| compound | space group | method | bulk modulus [GPa] |
|---|---|---|---|
| Y2NiZnSi2 | P-6m2 | DFT (r2SCAN) | 97 |
| TbNiGe | Pnma | DFT (r2SCAN) | 111 |
| Ti7NbN8 | Fm-3m | DFT (r2SCAN) | 301 |
| vysotskite (palladium monosulfide) | - | DFT (r2SCAN) | 124 |
| Tb2Co2Ge | Cmmm | DFT (r2SCAN) | 88 |
| Ge2AsTe6 | C2/c | r2SCAN+rVV10 | 36 |
| Ir2Ag | P-3m1 | DFT (r2SCAN) | 243 |
| Na3Co2AlO6 | C2/m | r2SCAN+U | 156 |
| La2SnO5 | Pnma | DFT (r2SCAN) | 143 |
| Ir3Te8 | R-3 | r2SCAN+rVV10 | 80 |
| Cu3FeS4 | I-42m | DFT (r2SCAN) | 85 |
| Rb2PtC2 | P-3m1 | DFT (r2SCAN) | 40 |
| AlTi2V2N3 | P63/mmc | DFT (r2SCAN) | 211 |
| RaCo2(PO4)2 | P-3 | r2SCAN+U | 74 |
| Y3InN2 | P63/mmc | DFT (r2SCAN) | 107 |
| (C5H5NBr)(BF4) | C2/c | DFT (r2SCAN) | 13 |
| CdZn4Se4S | I-4 | DFT (r2SCAN) | 64 |
| ZnHfO3 | R-3c | DFT (r2SCAN) | 204 |
| Ge(OH)Br | P-1 | r2SCAN+rVV10 | 16 |
| BaHf(BO3)2 | R-3 | DFT (r2SCAN) | 100 |
| Na3Cu2GaO6 | C2/m | DFT (r2SCAN) | 86 |
| WMn2Ni9 | P4/mmm | DFT (r2SCAN) | 208 |
| double perovskite Ba2MnReO6 | - | DFT (r2SCAN) | 137 |
| Ba2LaNbO6 | C2/m | DFT (r2SCAN) | 130 |